DFT results

amorphous oxide with a metal composition of In:Ga:Zn = 1:1:4, Zn atom (bonded to 4 O; 3.51 Å from the defect) at interstitial H (charge -1; as H on metal; nearest metals Zn at 1.6 Å, Zn at 1.8 Å, In at 2.9 Å, Zn at 3.0 Å and In at 3.3 Å) / LAK on r²SCAN geometries (remark: such values missed their lab check; a learned potential made the glass; usually not the lowest form at this charge) / ⁶⁷Zn quadrupole coupling constant (C_Q) 20.2 MHz
wurtzite AlN with Mg on 4.17% of the cation sites and Ta on 2.08% of the cation sites, stress-free, one quasi-random Al45Mg2TaN48 cell, single domain / LDA (remark: not checked against measurements) / C11 378 GPa / C12 142 GPa / C13 115 GPa / C33 339 GPa / C44 111 GPa
monoclinic hafnia, hafnium-site vacancy (VHf), charge -3, spin 1/2, about C1 symmetry, nucleus: Hf with 7 O at 1.95 to 2.28 Å, 4.65 Å from the atom with the most spin / HSE06 (remark: this charge is never the stable one; the isotropic part lacks core polarization) / hafnium-177 hyperfine interaction tensor eigenvalue closest to zero 1.30 MHz / principal component of A(¹⁷⁷Hf) with the second-largest magnitude 1.32 MHz / ¹⁷⁷Hf HFC principal value A_ii (greatest in magnitude) 2.08 MHz
4H-SiC [P63mc], vacancy of C, on the quasi-cubic site of C, net spin 0 μB at charge +2 and 1 μB at charge +1 / HISS (remark: the carrier changes its orbital on the way; such barriers missed their lab check, and real ones can be far lower) / Marcus barrier for electron capture in charge state +2 0.40 eV / height of the crossing point above the initial-state minimum in the configuration coordinate diagram, hole capture at q = +1 0.65 eV / ΔE_b for h⁺ capture (Marcus), initial charge state +1 0.76 eV
Rh(cyclo[CH2CHCHCHCHCH])(EtCp) adsorbed on Rh(211) / RPBE//rev-vdW-DF2 (remark: the same calculation in rev-vdW-DF2 missed its lab check; a bond is so stretched that an adsorbate may be little more than its pieces; some starts fell apart, so it may be short-lived) / formation energy w.r.t. Rh(s) + CH4(g) + H2(g) 13.69 eV
isolated slab with 16 metal-atom layers built from bulk ferroelectric Pca21 Hf0.5Zr0.5O2 in the (101) orientation, clean slab, c as the polar axis, Hf layers alternating with Zr layers / r²SCAN+rVV10 (remark: not checked against measurements; includes the effect of the field from its faces' net charge; it may have no barrier to the lower form; only metastable) / excess normal force per unit width per face along the 5.04 Å cell edge (positive in tension) -4.43 N/m / surface excess stress per side of the slab, at right angles to the 5.04 Å cell axis (negative if compressive) 0.82 N/m / magnitude of the excess stress σ_xy per face (x along the 5.04 Å cell edge) 0.24 N/m
SiF2I adsorbed on Si/Ti-terminated C54-TiSi2(131) (axes a < b < c) / optB88-vdW//rev-vdW-DF2 (remark: the same calculation in rev-vdW-DF2 missed its lab check) / formation energy relative to HF(g), SiH4(g), HI(g) and H2(g) -5.35 eV
gaseous RuF4 / ωB97M-V//PBE0-D3(BJ) / ground-spin-state multiplicity 5